First-principles data

## H-covered Si(001)-2×1, reaction PH3(g) + H* → PH2* + H2(g) (exchange with a surface group; the two bonds swap partners) at a surface Si atom, 2.36 nm² cell
HSE06-D3(BJ)//r²SCAN+rVV10 results
remark: not checked against measurements
pre-reaction adsorption energy, negative when bound: -0.31 eV
energy of reaction between isolated reactants and isolated products: -0.35 eV
E_rxn with the gaseous product still adsorbed, relative to the separated reactants: -0.41 eV
E_des of the gaseous product: 0.06 eV